DFT results

When a (100)-oriented surface of rutile-type IrO2 (9.0 Å thick) is calculated with DFT (LDA) (remark: doubtful: the cells may differ in a second way, such as a distortion that only some of them made, so their differences needn't come from the stated change), the density of electronic states g(E) within roughly 0.2 eV on either side of the Fermi level is 0.716 states/eV per atom.
We ran DFT-HSE06 on a (110)-oriented surface of V4CrMn3 [P4/mmm, tetragonal] (4.0 Å thick) and found that its density of electronic states g(E) within roughly 0.2 eV on either side of the Fermi level is 0.812 states/eV per atom.
We ran WC on a (10-10)-oriented surface of Zr3PtPd2Al3 [P-62m, hexagonal] (17.9 Å thick) and found that its density of electronic states g(E) within roughly 0.2 eV on either side of the Fermi level is 0.739 states/eV per atom.
We ran DFT-HSE06 on ordered Ba0.5Sr0.5RuO3 [I-42m, tetragonal] and found that its density of electronic states g(E) within roughly 0.2 eV on either side of the Fermi level is 0.179 states/eV per atom, its spin polarisation in the vicinity of the Fermi level is -98.95 % and its largest atomic spin magnetic moment is 1.253 μ_B.
When a (111)-oriented surface of L12 TaRh3 [Pm-3m, cubic] (13.3 Å thick) is calculated with DFT-HSE06, the density of electronic states g(E) within roughly 0.2 eV on either side of the Fermi level is 0.555 states/eV per atom.
We ran WC on the (110) surface of Ti3RhPt2 [P4/mmm] (8.0 Å film) and found that its density of electronic states g(E) within roughly 0.2 eV on either side of the Fermi level is 1.290 states/eV per atom.
When MoReSe4 [Cm, monoclinic] is calculated with DFT-r2SCAN, the density of electronic states g(E) within roughly 0.2 eV on either side of the Fermi level is 0.449 states/eV per atom.
When a (0001)-oriented surface of Hf3ZrIn3 [P6_3/m, hexagonal] (12.5 Å thick) is calculated with HISS, the density of electronic states g(E) within roughly 0.2 eV on either side of the Fermi level is 0.548 states/eV per atom.
We ran HSEsol on a (010)-oriented surface of TaNb2Mo3 [Amm2, orthorhombic] (9.6 Å thick) and found that its density of electronic states g(E) within roughly 0.2 eV on either side of the Fermi level is 0.747 states/eV per atom.
When a (001)-oriented surface of Rh4Co [C2/m, monoclinic] (5.6 Å thick) is calculated with DFT-PBEsol, the density of electronic states g(E) within roughly 0.2 eV on either side of the Fermi level is 1.996 states/eV per atom, the spin polarisation in the vicinity of the Fermi level is -1.39 % and the largest atomic spin magnetic moment is 1.520 μ_B.
We ran SCAN+rVV10 on Ca2Bi3 [C2/m, monoclinic] and found that its density of electronic states g(E) within roughly 0.2 eV on either side of the Fermi level is 0.461 states/eV per atom.
When a (101)-oriented surface of Mg4IrCu [P4/mmm, tetragonal] (9.1 Å thick) is calculated with vdW-DF, the density of electronic states g(E) within roughly 0.2 eV on either side of the Fermi level is 0.376 states/eV per atom.
When a (100)-oriented surface of Sc3Zn7Ga2 [C2/m, monoclinic] (4.2 Å thick) is calculated with DFT-HSE06 (remark: doubtful), the density of electronic states g(E) within roughly 0.2 eV on either side of the Fermi level is 0.438 states/eV per atom.
When a (10-10)-oriented surface of CeRhPb [P-62m, hexagonal] (6.5 Å thick) is calculated with DFT-PBEsol, the density of electronic states g(E) within roughly 0.2 eV on either side of the Fermi level is 2.552 states/eV per atom, the spin polarisation in the vicinity of the Fermi level is 69.94 % and the largest atomic spin magnetic moment is 0.647 μ_B.
We ran r2SCAN+D3(BJ) on a (11-20)-oriented surface of Mg2Pd3Sb [P-3m1, trigonal] (9.1 Å thick) and found that its density of electronic states g(E) within roughly 0.2 eV on either side of the Fermi level is 0.332 states/eV per atom.
When the (110) surface of Ag3Cu7 [P4mm] (3.9 Å film) is calculated with DFT-r2SCAN (remark: doubtful), the density of electronic states g(E) within roughly 0.2 eV on either side of the Fermi level is 0.264 states/eV per atom.
We ran DFT-HSE06 on LaMnFeSi2 [I-4m2, tetragonal] and found that its density of electronic states g(E) within roughly 0.2 eV on either side of the Fermi level is 0.415 states/eV per atom, its spin polarisation in the vicinity of the Fermi level is -38.89 % and its largest atomic spin magnetic moment is 3.920 μ_B.
We ran optB88-vdW on a (10-10) film of ZrAuIn (about 12 Å thick (on the ordered crystal's own axes), with Ag for the outermost Au) and found that its density of electronic states g(E) within roughly 0.2 eV on either side of the Fermi level is 0.810 states/eV per atom.
When the (100) surface of TaRh2Ni [I4/mmm] (7.7 Å film) is calculated with DFT (LDA), the density of electronic states g(E) within roughly 0.2 eV on either side of the Fermi level is 0.898 states/eV per atom.
When Ti3CuZn2 [P4/mmm] is calculated with DFT-r2SCAN, the density of electronic states g(E) within roughly 0.2 eV on either side of the Fermi level is 1.106 states/eV per atom.
When a (100)-oriented surface of Sr2IrO3 [Immm, orthorhombic] (5.5 Å thick) is calculated with HSEsol, the density of electronic states g(E) within roughly 0.2 eV on either side of the Fermi level is 0.314 states/eV per atom.
We ran r2SCAN+SOC on Y2RhAl4Ge2 [I4/mmm, tetragonal] and found that its density of electronic states g(E) within roughly 0.2 eV on either side of the Fermi level is 0.242 states/eV per atom.
When the (100) surface of SrRhSn [P4/nmm] (6.7 Å film) is calculated with HSEsol, the density of electronic states g(E) within roughly 0.2 eV on either side of the Fermi level is 0.447 states/eV per atom.
We ran HISS on Nb3W [R-3m, rhombohedral] and found that its density of electronic states g(E) within roughly 0.2 eV on either side of the Fermi level is 0.907 states/eV per atom and its average band velocity magnitude at EF is 6.812 10⁵ m/s.
When a (110)-oriented surface of Pb6S5 [C2/m, monoclinic] (5.9 Å thick) is calculated with DFT-PBEsol (remark: doubtful: the average over energy may be far from the value at the Fermi level itself, and can even change the other way), the density of electronic states g(E) within roughly 0.2 eV on either side of the Fermi level is 0.346 states/eV per atom.
We ran DFT-r2SCAN on the (101) surface of CaY2Zn2 [P4/mbm] (11.8 Å film) and found that its density of electronic states g(E) within roughly 0.2 eV on either side of the Fermi level is 1.083 states/eV per atom.
We ran r2SCAN+SOC on a (010)-oriented surface of TiV2WN2 [Imm2, orthorhombic] (8.4 Å thick) and found that its density of electronic states g(E) within roughly 0.2 eV on either side of the Fermi level is 0.804 states/eV per atom.
We ran DFT-PBEsol on the (100) surface of HfPd4In3 [I4/mmm] (4.6 Å film) (remark: doubtful) and found that its density of electronic states g(E) within roughly 0.2 eV on either side of the Fermi level is 0.444 states/eV per atom.
When Ni3In4 [C2/m, monoclinic] is calculated with DFT-r2SCAN, the density of electronic states g(E) within roughly 0.2 eV on either side of the Fermi level is 0.526 states/eV per atom.
We ran DFT-HSE06 on HgBi2 [P-3m1, trigonal] and found that its density of electronic states g(E) within roughly 0.2 eV on either side of the Fermi level is 0.239 states/eV per atom.
When a (10-10)-oriented surface of C14 HfFe2 (8.4 Å thick) is calculated with DFT-r2SCAN, the density of electronic states g(E) within roughly 0.2 eV on either side of the Fermi level is 0.752 states/eV per atom, the spin polarisation in the vicinity of the Fermi level is -29.25 % and the largest atomic spin magnetic moment is 2.985 μ_B.
When the (100) surface of Ti6MoCu [I4/mmm] (10.7 Å film) is calculated with DFT-PBEsol, the density of electronic states g(E) within roughly 0.2 eV on either side of the Fermi level is 1.198 states/eV per atom.